O5Ra2Y2 (Pbam, orthorhombic) | r²SCAN | ε_∞ (r2SCAN) 3.92